r2SCAN+rVV10 with HSE06 band edges predicts that AlAs(110) [F4̄3m] deposited on ZnF₂(100) [P4₂/mnm] has a valence band offset of the film with respect to the substrate of 4.86 eV and a conduction band offset of the film with respect to the substrate of 0.689 eV.
r2SCAN+rVV10 with HSE06 band edges predicts that Li₃NbO₄(110) [I4̄3m] deposited on Cu₂O(110) [Pn3̄m] has a valence band offset of the film with respect to the substrate of -3.12 eV and a conduction band offset of the film with respect to the substrate of 0.409 eV.